First-principles data

* NiRhCo8 in P4/m: LDA (remark: doubtful: it includes the strain energy of another functional's geometry) mixing energy relative to RhCo4 and NiCo4 in the I4/m structure 4.185 meV atom⁻¹